Within GGA-PBEsol, InYPd5AsP (P4mm) is found to have a calculated band gap of 0.00 eV. Within r²SCAN, Ti4MoGeSi2 (Imm2) (+2.4% biaxial strain in the (001) plane, other dimensions held) is found to have a DOS near EF (about ±0.2 eV) of 0.597 states/eV per atom and a direction-averaged in-plane stress σip (positive for tension) of 6.817 GPa. NaMgSbCl6 (P312) was studied in GGA-PBEsol, where its conduction-band effective mass equals 1.00 m0. Within GGA-PBEsol, K4Co7O16 (P21) is found to have a heat of formation of -1.10 eV atom⁻¹. Within r²SCANh, Ga3AlTeSe3 (P3m1) (at 4 GPa) is found to have a calculated band gap of 1.18 eV. Os6BSi2 (P-62m) was studied in SOGGA, where its DOS near EF (about ±0.2 eV) equals 0.617 states/eV per atom. Cs2AuBi (Cmcm) was studied in GGA-PBEsol, where its θD from the mean sound velocity equals 78.33 K. AlW4Mo5 (P4/mmm) was studied in r²SCAN, where its calculated density equals 13.12 g cm⁻³, its average nearest-neighbour interatomic distance equals 2.710 angstrom, its a equals 3.172 angstrom, its lattice parameter c equals 15.62 angstrom and its first-shell ⟨d⟩ at the W site equals 2.845 angstrom.